Calculated properties

PET-MAD-S 1.6 (machine-learned potential) predicts that Pb5CdSe3Te3 (space group #156) has a formation energy of -0.58 eV/atom.

rVV10 predicts that As4Se7 (space group #2) has a formation energy of 0.05 eV/atom.

MACE-MPA-0 (machine-learned potential) predicts that GdScCu2O2Te2 (space group #99) has a formation energy of -1.80 eV/atom.

WC predicts that ordered In0.75Ga0.25Bi (space group #115) (remark: doubtful: it includes the strain energy of another functional's geometry) has a formation energy of 0.07 eV/atom.

PET-OMAD-S (machine-learned potential) predicts that Mg2ScSn (space group #123) has a formation energy of -0.41 eV/atom.

optB88-vdW predicts that Ag4Au4Ge (space group #139) (remark: doubtful: it includes the strain energy of another functional's geometry) has a formation energy of 0.00 eV/atom.

PBEsol predicts that Mn2FeAl (space group F-43m) (remark: doubtful) has a formation energy of -0.16 eV/atom.

r2SCAN gives BaPtTe (space group #194) a formation energy of -1.30 eV/atom.

vdW-DF-cx predicts that Al4NP3 (space group #8) (remark: doubtful: it includes the strain energy of another functional's geometry) has a formation energy of -0.70 eV/atom.

PBEsol gives Sc6Al2O (space group Fm-3m) a formation energy of -0.95 eV/atom.

HSE06+D3(BJ) gives Sc2Te2S (space group #166) a formation energy of -1.68 eV/atom.

HSE06 gives La3Sn (space group #139) (remark: doubtful: it includes the strain energy of another functional's geometry) a formation energy of -0.47 eV/atom.